Calculated properties

| Formula | System | Functional | Remark | Activation barrier from the separately adsorbed reactants [eV] |
|---|---|---|---|---|
| cyclo[C(C(CH)(CH2))CH(O)CHC(C)CHCH]* + O* → cyclo[C(C(C)(CH2))CH(O)CHC(C)CHCH]* + OH* on Ru(0001) | - | optB88-vdW//rev-vdW-DF2 | the same calculation in rev-vdW-DF2 missed its lab check | 1.59 |
| surface reaction Ir(CH2CHCH2)* + H* = Ir* + CH3CHCH2* on the (211) facet of Ir | - | r2SCAN+rVV10//rev-vdW-DF2 | the same calculation in rev-vdW-DF2 missed its lab check; only an estimate, as no saddle converged | 1.07 |
| the reaction Al(CH3)3* + TiCl4* → Al(CH3)3Cl* + TiCl3* on Al-terminated γ-TiAl(110) | - | r2SCAN+rVV10//rev-vdW-DF2 | the same calculation in rev-vdW-DF2 missed its lab check; only an estimate, as no saddle converged; the slab's lower magnetic state isn't used; further bonds break past the saddle | 1.48 |
| reaction H2O* + F* → HF* + OH* on the Cu(111) surface | - | optB88-vdW//rev-vdW-DF2 | the same calculation in rev-vdW-DF2 missed its lab check; a lower minimum lies just before the saddle; the top lies below the separated reactants or products | 0.25 |
| reaction MoCl5* + Si* → MoCl4* + SiCl* on the Mo(321) surface | - | rev-vdW-DF2 | this method missed its lab check; the barrier may be far too high, as the path may not begin at the reactant's lowest pose; only an estimate, as no saddle converged | 2.10 |
| RhCl3* + AlI2* -> AlClI2* + RhCl2* on Al/Rh-terminated RhAl (110) | - | r2SCAN+rVV10//rev-vdW-DF2 | the same calculation in rev-vdW-DF2 missed its lab check; a pose with a barely broken bond is lower; close to its periodic image, so may depend on the cell's size | 0.47 |
| surface reaction between Al(CH3)3* and RhF6* giving Al(CH3)3F* and RhF5* on rhodium (111) | - | RPBE//rev-vdW-DF2 | a lower minimum lies just before the saddle; only an estimate, as no saddle converged; further bonds break past the saddle | 0.27 |
| the reaction SiF* + H* → HF* + Si* on Si-terminated Mo5Si3(110) | - | rev-vdW-DF2 | this method missed its lab check | 2.47 |
| reaction WH2Cp2* + H* → WHCp2* + H2* on W(110) | - | RPBE//rev-vdW-DF2 | the barrier may be far too high, as the path may not begin at the reactant's lowest pose | 4.94 |
| reaction CNC(CH3)NC* + O* → CNC(CH2)NC* + OH* on the Co(0001) surface | - | r2SCAN+rVV10//rev-vdW-DF2 | the same calculation in rev-vdW-DF2 missed its lab check | 1.26 |
| the reaction ScCp2Cl* + AlH3* → ScCp2* + AlH3Cl* on Al/Sc-terminated Al3Sc(111) | - | rev-vdW-DF2 | this method missed its lab check; a lower path, on which other bonds change too, may exist; only an estimate, as no saddle converged | 0.72 |
| reaction of Ni(tmeda)Cl2* with AlH2* to form Ni(tmeda)Cl* and AlH2Cl* on Al/Ni-terminated NiAl(110) | tmeda: tetramethylethylenediamine | r2SCAN+rVV10//rev-vdW-DF2 | the same calculation in rev-vdW-DF2 missed its lab check; the saddle is only one stage's, and another may be higher; DFT didn't follow the whole path | 0.29 |
| surface reaction TiCl* + H* → Ti* + HCl* on the Al-terminated Al3Ti(110) surface | - | optB88-vdW//rev-vdW-DF2 | the same calculation in rev-vdW-DF2 missed its lab check; a lower minimum lies just before the saddle | 2.28 |